Simulation summary

crystal & space group & theory & mean atomic volume [A^3/atom] \\
\hline
La₂MnPt₄Sn₃ & P4̄m2 & r²SCAN & 22.2 \\